amorphous InGaZnO4, reaction Ga-O + H2O → Ga-OH + H-O of one molecule with one Ga-O bond, at one 1.91 Å bond picked for a low transition state, with the attacked Ga bonded to 5 O, and the leaving O to 2 Ga and 1 In at angles of 104° and 105° to the bond, in the product / r²SCAN+rVV10 (remark: a learned potential made the glass; other bonds change too) / q_Bader(attacked Ga): 1.95 e / Bader charge q(O) of the leaving atom: -1.32 e / partial charge (Bader) on the molecule's O: -1.29 e / transferred-H Bader charge: 0.66 e